A neutral silicon-on-tungsten antisite (Si_W) in W2MoSi6 (C222) (36-atom supercell, elemental reference states) was studied in PET-MAD-S 1.6 (machine-learned potential), where its E_form equals 4.38 eV.